DFT-PBEsol gives Cr2Hf2C3 (C2/m) a minimum distance between any two atoms of 1.930 Å.
r2SCAN+D3(BJ) gives substitutional I on the Te site (I_Te) (3-fold site) in rhombohedral Bi2Te3 (1 in 21) a unit-cell edge length a of 4.437 Å, a lattice constant c of 31.29 Å, a ⟨d⟩ from the doped site to its 3 NNs of 3.269 Å and a volume change per atom of 0.987 %.
DFT-r2SCAN gives the (001) surface of Ba2InO4 (I4/mmm) (19.8 Å film) a DOS within ~0.2 eV of EF of 1.111 states/eV per atom.
PET-MAD-S 1.6+D3(BJ) (machine-learned potential) predicts that Cd2ZnSeTe2 (Cmc21, orthorhombic) has an E_form of -0.62 eV atom⁻¹.
vdW-DF-cx predicts that the (110) surface of MgHfNiZn (F-43m, cubic) (4.4 Å film) (remark: doubtful: it includes the strain energy of another functional's geometry) has a surface formation energy of 1.80 J m⁻².
PBEsol+DMFT predicts that MnFe4Co2Ni (I4/mmm, tetragonal) has a largest local d moment surviving at long times in the paramagnet of 2.759 μ_B and a largest instantaneous d-shell magnetic moment of 3.177 μ_B.
r2SCAN+SOC predicts that WMo3 (Pm-3n, cubic) has a DOS within ~0.4 eV of EF of 0.543 states/eV per atom.
OFR2 gives substitutional Rh on the Ni site (Rh_Ni) in epsilon-FeSi-type NiSi (1 in 16) a DOS within ~0.4 eV of EF of 0.342 states/eV per atom.
DFT-r2SCAN predicts that In substituting for Hg in Mg3HgTe4 (P-43m) (1 in 4) has a computed widest gap in the density of states around EF of 1.345 eV and a computed energy gap between occupied and unoccupied states of 0.000 eV.
DFT-PBEsol predicts that the (001) surface of MnFe2 (Fmmm, orthorhombic) (17.9 Å film) has a surface formation energy of 2.92 J m⁻².
DFT (LDA) predicts that the (11-20) surface of Pb2CdSnSe4 (R3m, rhombohedral) (4.2 Å film) has a conduction band minimum below the vacuum level of 3.81 eV.
DFT-r2SCAN predicts that Cl substituting for O in corundum-type V2O3 (R-3c) (1 in 24) (remark: doubtful: the cells may be in different spin or electronic states, so their differences needn't come from the stated change) has a DOS within ~0.4 eV of EF of 0.489 states/eV per atom, a spin polarization near the Fermi level of 58.84 %, a total magnetic moment per cell of 23.05 μ_B and a maximum site-projected spin moment of 1.632 μ_B.
DFT-HSE06 predicts that a neutral vacancy on the In sublattice (V_In) (site 1 of 3) in In3AlAs2Sb2 (P1, triclinic) (32-atom cell) has a computed energy gap between occupied and unoccupied states of 0.000 eV.
HISS gives the (100) surface of Ba3Ge4 (Immm, orthorhombic) (10.6 Å film) a DOS within ~0.2 eV of EF of 0.291 states/eV per atom.
DD-RSH-CAM predicts that a neutral Mg vacancy (site 3 of 3) in CaMg6ZnO8 (P4/mmm) (32-atom cell) (remark: doubtful) has a total magnetic moment per cell of 2 μ_B.
DFT-r2SCAN gives Rb3NaMo2O8 (P-3m1, trigonal) a unit-cell edge length a of 6.128 Å and a lattice constant c of 7.887 Å.